First-principles data

ZrSn2SSe5 (Cm), S_Sn[0] (next to 2 S and 4 Se), 27-atom cell by r2SCAN+D3(BJ) -> average outward displacement of the defect's nearest neighbors -0.046 angstrom, greatest distance moved by any host atom 0.174 angstrom
In2Al2BAs5 (R3m), V_In[0] (site 1 of 2), 40-atom cell, from the pure elements by r2SCAN+D3(BJ)-ATM (remark: doubtful) -> formation energy 2.39 eV
K2NaCoN6O12 (Fm-3), Co_N[0], 44-atom cell by r2SCAN+rVV10 -> total magnetization of the cell 2 μ_B, maximum local spin moment 1.460 μ_B
SiO2 (P6322), Pb substituting for Si, 1 in 12 by HSE06 hybrid DFT -> calculated largest Eg near the Fermi energy 4.309 eV, calculated HOMO-LUMO gap 4.309 eV [experiment: undoped SiO2 (phase not stated): band gap = 9.0 eV (300 K)]
YAu2Ga2 (Cmme), Si_Ga (4-fold site), 1 in 12 by r2SCAN meta-GGA -> lattice parameter along the a axis 6.085 angstrom, unit cell dimension b 6.079 angstrom, lattice parameter c 10.54 angstrom, average distance from the dopant site to its 4 nearest neighbors 2.492 angstrom, per-atom volume change ΔV/V0 -0.458 %
cotunnite hafnium(IV) oxide, As_O (3-fold site), 1 in 16 by DFT (PBEsol) -> total magnetization of the cell 1 μ_B, maximum local spin moment 0.345 μ_B
Co3Ni2ZnSi9 (C2/c), far pair by r2SCAN meta-GGA -> shortest Zn–Zn distance 4.711 angstrom
TiSe2 (Fd-3m), (001) surface, 7.5 Å film by r2SCAN meta-GGA -> EA 5.55 eV